| Compound | Space group | Method | DOS near E_F (about ±0.4 eV) [states/eV per atom] |
|---|---|---|---|
| ThRh2B2C | I4/mmm | r2SCAN | 0.201 |